Calculated properties

Within PBEsol, a 2D form of Sn2ReWS8 (remark: doubtful) is found to have a ΔE_mix vs. isostructural 2D SnReS4 and 2D SnWS4 of -1.075 meV per atom.